* single Cu adatom on Al(111) with Bi in a quarter of its top layer: RPBE (remark: the same calculation in r2SCAN+rVV10 missed its lab check on metal adatoms; a lower site may have been missed; the adatom is metastable, as it's lower once it enters or rearranges the surface; the adatom is partly embedded, or the surface buckles under it; the added element's arrangement is assumed) energy change on adsorbing an isolated atom on the surface (negative if bound) -2.605 eV